First-principles data

When the (101) face of tetragonal MnK₂Cl₄Br₂ [I4/mmm, #139] (t_film = 22.6 Å) is calculated with r²SCAN, the γ_surf is 0.09 J/m^2.

We ran HSE06 on the (10-11) face of AlB2-type chromium diboride (t_film = 9.6 Å) (remark: doubtful: it includes the strain energy of another functional's geometry) and found that its γ_surf is 3.36 J/m^2.

We ran PET-MAD-S 1.6 (machine-learned potential) on the (10-10) surface of Ti2NbRu6Al3 [P-3m1] (7.4 Å film) and found that its γ_surf is 3.06 J/m^2.

When the (110) face of tetragonal CuPdHf₂ [P4/mmm, #123] (t_film = 6.9 Å) is calculated with PBEsol, the γ_surf is 1.90 J/m^2.

When the (010) surface of KAuCdS2 [P2/c] (10.7 Å film) is calculated with r²SCAN+rVV10, the γ_surf is 0.63 J/m^2.

We ran MS0 on the (010) face of monoclinic AuPtCa₂ [P2₁/m, #11] (t_film = 8.8 Å) (remark: doubtful: it includes the strain energy of another functional's geometry) and found that its γ_surf is 0.91 J/m^2.

We ran PET-OMat-S (machine-learned potential) on the (010) face of monoclinic PtZr₂Ge [P2₁/m, #11] (t_film = 5.9 Å) and found that its γ_surf is 1.64 J/m^2.

When the (010) face of orthorhombic WTiB₂ [Pmc2₁, #26] (t_film = 9.0 Å) is calculated with PBEsol, the γ_surf is 4.35 J/m^2.

When the (110) surface of RuZn4 [I4/m] (4.4 Å film) is calculated with MACE-MPA-0 (machine-learned potential), the γ_surf is 0.92 J/m^2.

We ran LDA on the (100) face of orthorhombic YAsO [Imm2, #44] (t_film = 3.9 Å) and found that its γ_surf is 0.93 J/m^2.

When the (100) surface of HfNiSi3 [Cmmm] (7.7 Å film) is calculated with LDA (remark: doubtful: it includes the strain energy of another functional's geometry), the γ_surf is 1.78 J/m^2.

When the (010) face of orthorhombic InPd₂ [Pnma, #62] (t_film = 10.4 Å) is calculated with PBEsol, the γ_surf is 1.45 J/m^2.

We ran r²SCAN on the (010) surface of ZrTa5C6 [Cmmm] (6.7 Å film) and found that its γ_surf is 1.71 J/m^2.

When the (110) face of tetragonal AuRhNb [I4mm, #107] (t_film = 7.1 Å) is calculated with PBEsol, the γ_surf is 1.76 J/m^2.

We ran r²SCAN+rVV10 on the (100) face of tetragonal InTi₃ [I4/mmm, #139] (t_film = 8.0 Å) (remark: doubtful: it includes the strain energy of another functional's geometry) and found that its γ_surf is 2.00 J/m^2.

When the (001) face of orthorhombic Sn₂Zn₂Y [Cmcm, #63] (t_film = 8.6 Å) is calculated with optPBE-vdW (remark: doubtful: it includes the strain energy of another functional's geometry), the γ_surf is 0.84 J/m^2.